Computed values

## chalcopyrite MgGeAs₂, Co on the Mg site, on 1 of 8 sublattice sites
LDA results
total magnetic moment per cell: 2.966 Bohr magnetons
highest spin moment of any atom: 1.894 Bohr magnetons

## Li2ClBr (P-4m2), Te substituting for Br, 1 in 8
WC results
total magnetic moment per cell: 1 Bohr magnetons
highest spin moment of any atom: 0.700 Bohr magnetons

## triclinic InPS₂Se₂ (P1), Bi on the S site (site 1 of 2), on 1 of 12 sublattice sites
LDA results
total magnetic moment per cell: 1 Bohr magnetons
highest spin moment of any atom: 0.750 Bohr magnetons

## alpha-Mg₂C₃, Zn on the C site (2-fold site), on 1 of 24 sublattice sites
PBEsol results
remark: doubtful: the moment doesn't fit the electron count, so bands are partly filled on this k-mesh
total magnetic moment per cell: 1.766 Bohr magnetons
highest spin moment of any atom: 0.210 Bohr magnetons

## RbTaSBr4 (C2), neutral Br-on-S antisite, 28-atom cell
rVV10 results
total magnetic moment per cell: 1 Bohr magnetons
highest spin moment of any atom: 0.383 Bohr magnetons

## rock-salt YN (Fm-3m), Ru substituting for Y, 6.25% Ru
BEEF-vdW results
total magnetic moment per cell: 1 Bohr magnetons
highest spin moment of any atom: 0.568 Bohr magnetons

## TiVO4 (Pca21), Cr substituting for V, 25% Cr
HSE06 results
total magnetic moment per cell: 5 Bohr magnetons
highest spin moment of any atom: 2.553 Bohr magnetons

## trigonal HfSnSe₂Te₂ (P3̄m1), vanadium on the Hf site, on 1 of 4 sublattice sites
HSE06+D3(BJ) results
remark: doubtful
total magnetic moment per cell: 1.422 Bohr magnetons

## trigonal TaMoS₂Te₂ (P3m1), Se on the S site (site 2 of 4), on 1 of 12 sublattice sites
HISS results
total magnetic moment per cell: 5.888 Bohr magnetons
highest spin moment of any atom: 0.518 Bohr magnetons

## NaHF2 (Pnnm), neutral H vacancy, 32-atom cell
TASK results
total magnetic moment per cell: 0.999 Bohr magnetons
highest spin moment of any atom: 0.470 Bohr magnetons

## tetragonal Sr₂Rh₄NiSb₃ (strontium rhodium nickel antimonide) (P4̄m2), neutral Sr vacancy, 30-site supercell
PBEsol results
remark: doubtful
total magnetic moment per cell: 1.767 Bohr magnetons

## cubic TaFe₄Rh intermetallic (F4̄3m)
v2-sregTM results
total magnetic moment per cell: 28.96 Bohr magnetons
highest spin moment of any atom: 1.813 Bohr magnetons

## rhombohedral Ca₂LaTaO₆ (calcium lanthanum tantalum oxide) (R3̄), Mo on the Ta site, on 1 of 7 sublattice sites
r2SCAN+D3(BJ)-ATM results
total magnetic moment per cell: 1 Bohr magnetons
highest spin moment of any atom: 0.575 Bohr magnetons

## Al4PAs3 (Pm), neutral As vacancy (site 3 of 3), 32-atom cell
LDA results
remark: doubtful: the moment doesn't fit the electron count, so bands are partly filled on this k-mesh
total magnetic moment per cell: 0.815 Bohr magnetons
highest spin moment of any atom: 0.055 Bohr magnetons

## rhombohedral ZnReF₆ (zinc rhenium fluoride) (R3̄), O on the F site, O doping level: 4.17%
r2SCAN results
total magnetic moment per cell: 9 Bohr magnetons
highest spin moment of any atom: 1.783 Bohr magnetons

## CsNa2SbSe4 (I-42m), As substituting for Se, 1 in 16
HLE16 results
total magnetic moment per cell: 0.998 Bohr magnetons
highest spin moment of any atom: 0.493 Bohr magnetons